Simulation summary

Task: estimate the r²SCAN result for Cs2Mo5O16 in C2/c.
Answer: formation energy per atom -2.17 eV per atom

Q: What does r2SCAN+rVV10 give for In<sub>2</sub>BiSb in P-4m2, no. 115?
A: The L* value is 69, the a* is 2, the color parameter b* is 3 and the C* value in CIELAB color space is 4.

Task: estimate the r²SCAN result for Pd3GaSb in P21/m.
Answer: real part of the dielectric function at 633 nm -6.2 and ε<sub>2</sub> at 633 nm 18

Task: estimate the HSE result for BaCa<sub>2</sub>As<sub>2</sub> in P-3m1, no. 164.
Answer: theoretical energy gap 2.04 eV

Task: estimate the r²SCAN result for Ba<sub>2</sub>TaO<sub>3</sub>N in Cmcm, no. 63.
Answer: effective mass of electrons 0.33 m₀

Q: What does r2SCAN+rVV10 give for C<sub>14</sub>H<sub>12</sub>BrNO<sub>4</sub> in C2, no. 5?
A: The formation energy per atom is -0.29 eV per atom.

Q: What does r²SCAN give for FePt6In in P4/mmm?
A: The bulk modulus K is 232 GPa.

Task: estimate the r2SCAN+SOC result for Rb<sub>2</sub>HfBr<sub>5</sub>F in I4mm, no. 107.
Answer: valence-band spin-orbit splitting Δ<sub>SO</sub> 0.25 eV, valence-band spin splitting 0.00 meV and SOC-induced conduction-band spin splitting 0.00 meV